DFT results

## aluminum indium gallium oxide AlInGa₂O₆ (space group R3)
LDA (VWN) results
theoretical E_gap: 2.32 eV

## Ga3 In1 Se3 Te1 (space group P3m1), Si_Ga defect (next to 1 Ga and 3 Se), site fraction 1/12
PBE+D3(BJ) results
lattice parameter a: 3.930 angstrom
cell parameter along the c axis: 16.10 angstrom
mean distance between the dopant and its 4 nearest neighbours: 2.407 angstrom
ΔV_atom/V_atom: -0.197 %

## indium gallium sulfide InGaS₃ (space group R3c), (112̄0) surface, film thickness 9.5 Å
PBE0@PBE results
E_vac − E_VBM: 7.51 eV

## ordered Hf₀.₇₅Ti₀.₂₅S₂ (space group P2/m), nanosheet, 1-layer
r²SCAN+D3(BJ) results
ΔE_f: -1.73 eV/atom

## Cu2ZnPbS4 (space group I-4), (100) surface, 11.1 Å film
revPBE+D3(BJ) results
work function: 4.89 eV

## ordered In₀.₅Al₀.₅P (space group P3m1)
PBE results
harmonic mean of the directional hole effective masses: 0.292 m_e

## hafnium molybdenum nitride HfMoN₂ (space group P6̄m2), (112̄0) surface, film thickness 7.2 Å
r²SCAN results
theoretical E_gap: 0.00 eV

## C2 Si1 Ta1 (space group P6₃mc), Siᵢ[0] defect, 32-atom cell, μ_i = μ_i(pure element)
PET-MAD-S 1.6 (machine-learned potential) results
formation energy E_f: 4.14 eV

## Al2 Cl4 Cr1 Mn1 O4 (space group Fmm2), nanosheet, layer count 2
rVV10 results
mean NN distance: 2.049 angstrom
thickness d from the bottommost to the topmost atom: 12.93 angstrom
mean interlayer d-spacing: 7.797 angstrom

## ordered Sr₀.₂Ca₀.₈S (space group R3̄m), Br_S defect (site 2 of 3), site fraction 1/15
PBE+D3(BJ) results
theoretical widest DOS gap near the Fermi level E_F: 2.421 eV
theoretical ε(lowest unoccupied) − ε(highest occupied): 0.000 eV

## (110)-oriented zinc-blende CdO surface, film thickness 10.9 Å
r²SCAN+D4 results
theoretical E_gap: 0.69 eV
experimental value: bulk CdO (Fm-3m): optical gap 2.3 eV

## Bi4 S3 Se2 Te1 (space group Cm)
PBE results
remark: doubtful: it includes the strain energy of another functional's geometry
mixing enthalpy with respect to C2/m Bi₄Se₅Te and C2/m Bi₄S₅Te: 0.732 meV atom⁻¹